DFT results

Formula, Symmetry, Functional, Shortest distance from Na to its first shell of neighbours [Å], Longest distance from Na to its first shell of neighbours [Å]
Na₅HF₄, "C2/m, monoclinic", HSE06, 2.314, 2.358